First-principles data

At the vdW-DF2 level, Ta(NtBu)(NEt2)3 adsorbed on TiN(111), with a full layer of O in the places of the next N (molecular adsorption, coverage 0.68 nm⁻²) (remark: not checked against measurements; an idealized termination; a bond of the surface opens) shows an E_slab+ads − E_slab − E_ads,free of -2.31 eV.

At the RPA@PBEsol//r²SCAN+rVV10 level, AlMe3 adsorbed on α-quartz SiO2(10-10) with 7.6 vicinal silanols per nm² (molecular adsorption, coverage 0.76 nm⁻²) (remark: not checked against measurements; counts from the monomer, though the vapour can be largely dimers) shows an E_slab+ads − E_slab − E_ads,free of -0.92 eV.

According to r²SCAN+rVV10, NH₃/Ru(0001), clean surface (molecular adsorption, coverage 0.99 nm⁻²) (remark: this method missed its lab check) has an E_slab+ads − E_slab − E_ads,free of -1.30 eV.

At the ωB97M-V//r²SCAN+rVV10 level, BCl₃ on the unpassivated (101̄0) face of wurtzite ZnO (molecular adsorption, coverage 0.75 nm⁻²) (remark: not checked against measurements; at best metastable, as a reacted form is lower in r2SCAN+rVV10) shows an E_slab+ads − E_slab − E_ads,free of -2.78 eV.

According to r²SCAN+rVV10, ZrCl₄/Ge(100)-(2×1)-H (one H bonded to each dimer atom) (molecular adsorption, coverage 0.78 nm⁻²) (remark: not checked against measurements) has an E_slab+ads − E_slab − E_ads,free of -0.57 eV.

At the rev-vdW-DF2//r²SCAN+rVV10 level, ZnEt2 adsorbed on amorphous Si3N4 with 4.3 NH2 and 4.3 NH per nm² (molecular adsorption, coverage 0.43 nm⁻²) (remark: not checked against measurements; one small patch, and a learned potential made the glass; the surface is metastable, as it has a lower form) shows an E_slab+ads − E_slab − E_ads,free of -0.79 eV.

At the rev-vdW-DF2 level, SiH₂I₂* on NiSi(010) (Ni/Si termination, cell with b < a < c) (remark: this method missed its lab check; some starts fell apart, so it may be short-lived) shows a chemisorption or physisorption energy (negative if bound) of -1.30 eV and a ΔE_form with HI, SiH₄ and H₂ gases as the energy reference of -2.64 eV.

According to RPBE-D3//r²SCAN+rVV10, trimethyl(pyrrolidino)silane adsorbed on hydroxylated monoclinic HfO2(-111), with 2.3 terminal OH and 2.3 bridging OH per nm² (molecular adsorption, coverage 0.76 nm⁻²) (remark: not checked against measurements) has an E_slab+ads − E_slab − E_ads,free of -1.22 eV.

At the r²SCAN+rVV10//rev-vdW-DF2 level, NiCp2 adsorbed on Ni(111) (remark: the same calculation in rev-vdW-DF2 missed its lab check) shows a chemisorption or physisorption energy (negative if bound) of -1.64 eV and a formation energy E_f with respect to solid nickel and gaseous CH₄ and H₂ of 12.43 eV.

At the HSE06-D3//r²SCAN+rVV10 level, SiH4 adsorbed on GaAs(100)-(2×2), ending in As-S pairs (molecular adsorption, coverage 0.78 nm⁻²) (remark: not checked against measurements) shows an E_slab+ads − E_slab − E_ads,free of -0.41 eV.

According to r²SCAN+rVV10, NF₃ on the fully Si–H terminated 4H-SiC(0001) surface (molecular adsorption, coverage 1.02 nm⁻²) (remark: not checked against measurements) has an E_slab+ads − E_slab − E_ads,free of -0.13 eV.

According to HSE06-D3//r²SCAN+rVV10, CO adsorbed on bare bixbyite Y2O3(111) (coverage 0.52 per nm², intact) has an E_slab+ads − E_slab − E_ads,free of -0.46 eV.